Computed values

[AM05] GaAu2Ba (R-3m, no. 166), on the lattice of BaCu2Ga: DOS within ~0.2 eV of E_F = 0.459 states/eV per atom, average band velocity magnitude at E_F = 7.101 10⁵ m/s
[PET-MAD-S 1.6+D3(BJ) (machine-learned potential)] ordered MoS1.75Se0.25 (Cm, no. 8): atomic volume = 18.2 Å3/atom